formula; symmetry; case; functional; remark; result; measured
CsRb; P4/mmm; under biaxial strain of -1.2% in the (001) plane; GGA-PBE; doubtful; "a-axis lattice constant 5.599 Å; c-axis length 6.446 Å; largest Cs–ligand distance in the first coordination shell 6.446 Å"; -
SnSiC₂; P3m1; +3% [11̄00] uniaxial strain; DFT-LDA; -; hole effective mass (harmonic mean over directions) 0.510 m₀; -
Mo₂S₃Se; -; free-standing 2D crystal, isotropic in-plane strain of -0.5%; MS2; doubtful; ionization potential 5.66 eV; -
Mg₂Zn₅O₇; R3m; at p = 8 GPa; r²SCAN; -; volume change -4.845 %; -
Sn₂Ge₃Se₅; C2/m; under biaxial strain of +2% in the (001) plane; PET-OMAD-S (machine-learned potential); -; "E(ε) − E(0) 5.786 meV/atom; mean in-plane normal stress in the tension-positive convention 1.948 GPa"; -
CaHfNi₄Si₄; C2/m; -; PET-OMat-S (machine-learned potential); -; V/N 14.4 Å3/atom; -
Ge₂Si₃; C2/m; under biaxial strain of +2% in the (001) plane; HSE06@PBE; -; calculated E_gap 0.77 eV; -
NiInSn; Cm; lattice parameters set to AuInSn values; DFT-LDA; -; "average distance from each atom to its closest neighbor 2.795 Å; average Ni-site bond length (8 nearest neighbors) 2.837 Å"; -
half-Heusler ScAuSn; F4̄3m; +3% strain along the [001] axis, no transverse cell relaxation; GGA-PBE; -; lowest zone-center optical phonon frequency (negative if imaginary) 135.1 cm^-1; -
RhCu₂Al₆; C2/m; at p = 15 GPa; PET-OMat-S (machine-learned potential); -; V/N 14.8 Å3/atom; -
WMo3S3Te5; Pm; at 4 GPa; DFT-LDA; -; me* 0.51 m₀; -
SnSeTe; P6̄m2; -; PBE+D3(BJ); -; E_f -0.10 eV per atom; -
Pb₂TiSnO₆; P4mm; -; HSE; -; calculated E_gap 2.93 eV; -
ε-InSe; P6̄m2; -; SevenNet-0+D3(BJ) (machine-learned potential); -; lowest zone-center optical phonon frequency (negative if imaginary) 11.35 cm^-1; -
Ni₂InSb; Pmn2₁; -1.5% [010] uniaxial strain; GGA-PBE; -; "a-axis lattice constant 3.794 Å; unit-cell edge length b 6.060 Å; c-axis length 5.965 Å; mass per unit volume 8.572 g/cm^3; average distance from each atom to its closest neighbor 2.566 Å; minimum first-shell distance around Ni 2.497 Å"; -
MgZnO₂; R3̄m; +1.5% [112̄0] uniaxial strain; PBEsol+D3; -; calculated E_gap 2.35 eV; Mg0.5Zn0.5O (alloy): band gap = 4.5 eV (film)